Simulation summary

crystal	symmetry	system	theory	calculated electronic band gap [eV]	experiment
hexagonal S2 W1	#194	(0001) biaxial strain, ε_∥ = +3.6%, ε_⊥ = 0	HSE	1.04	unstrained S2 W1 (P63/mmc): band gap 1.4 eV (bulk, indirect)
cubic K1 Nb1 O3	#221	-	GW (G0W0@PBEsol)	2.59	-
B1 PbSe	-	-	PBE0	1.37	band gap 0.28 eV (cubic, 298 K)
orthorhombic O4 Si1 Zr1	#46	under 3 GPa pressure	r²SCAN	4.88	O4 Si1 Zr1 (amorphous) at ambient pressure: band gap 6.0 eV
layered alpha-LiAlO2	-	(0001) biaxial strain, ε_∥ = +2.4%, ε_⊥ = 0	rSCAN	6.85	-
wurtzite GaN	-	uniaxial strain ε = -1% along [1-100]	GGA-PBEsol	1.88	unstrained GaN (wurtzite, P63mc): band gap 3.3 eV
tetragonal O6 Re1 W1	#123	(001) biaxial strain, ε = -3.6%	GGA-PBEsol	0.00	-
InGaAl2N4	Aem2	-	HSE06@PBE	2.78	-
tetragonal Ca2 Fe1 O6 Ti1	#123	-	HSE	0.00	-
BaSrHfTiO6	F-43m	-	GW (G0W0@PBE)	3.90	-
trigonal Ge2 Pt7 Si2	#156	-	GGA-PBE	0.00	-
tetragonal ordered Cd0.2Hg0.8Se	#119	keeping the CdHg4S5 lattice	r2SCAN+D4	0.00	-